{"compound": "the reaction CH3CH2OH* → CH3CH2O* + H* on Ir(111) precovered with 2.9 PF3 per nm²", "system": "1.03 nm² cell", "method": "r2SCAN+rVV10//rev-vdW-DF2", "remark": "the same calculation in rev-vdW-DF2 missed its lab check on clean surfaces' barriers", "activation barrier from the adsorbed reactant [eV]": 0.73, "reverse activation barrier from the separately adsorbed products [eV]": 0.59, "energy of the transition state less that on the clean surface, both relative to the gas [eV]": -0.06}